MFM capacitor at V = 0 (film: Pca21 Hf₀.₅Zr₀.₅O₂ (001), both electrodes: W (110)), 8 cation planes thick, ordered alloy, bcc W strained to fit the film, abrupt single-domain model, polarization counted from cubic fluorite, with Mo in place of the metal of the electrode's first plane at its top interface, polarized away from the top interface, at the interface that the polarization points toward; r²SCAN+rVV10 (remark: not checked against measurements); number of contacts per unit area between film Hf and electrode W atoms 15.1 per nm²; minimum distance between Hf in the film and W in the electrode 2.85 Å; mean interfacial bond length between film Hf and electrode W 3.30 Å